Computed values

compound, space group, theory, largest longitudinal piezoelectric stress constant [C/m2], max. longitudinal piezoelectric d coefficient [pC/N], highest longitudinal piezoelectric g coefficient [mV m/N], largest shear piezoelectric strain coefficient in any orientation [pC/N], hydrostatic piezoelectric charge coefficient [pC/N], maximum thickness-extensional electromechanical coupling coefficient k_t² [%]
Li2CaSnS4, I-42m, PBEsol, 0.69, 21.7, 136.9, 77.3, 0.0, 5.4